First-principles data

NbTa2N3 (space group #26), neutral B_i defect, 24-atom supercell / DFT (PBE) / largest atomic shift in the host crystal 0.282 angstrom
NbTiCN (space group #160), neutral H_i defect, 28-atom supercell / DFT (PBEsol) / largest atomic shift in the host crystal 0.149 angstrom